DFT results

| Crystal | Symmetry | Case | Functional | Remark | Result |
|---|---|---|---|---|---|
| ScAl | Pm-3m | free-standing 0.84 nm thick (100) film, 5 atomic layers, both faces Al-terminated | RPBE on rescaled r2SCAN geometries | not checked against measurements | per-atom excess energy E_exc vs. bulk (0 K, extra atoms vs. Al metal) 0.302 eV/atom; 0 K surface excess energy per nominal area with a metallic Al reservoir for off-stoichiometric atoms 1.04 J m-2 |
| IrAl3 | No. 194 | free-standing (11-20) slab, 0.21 nm thick,, 1 monolayer | DFT (r2SCAN) | not checked against measurements; partly reconstructed from the ideal cut | formation energy per atom relative to the parent bulk crystal at 0 K 1.431 eV/atom; excess energy per unit nominal surface area at 0 K 1.60 J m-2 |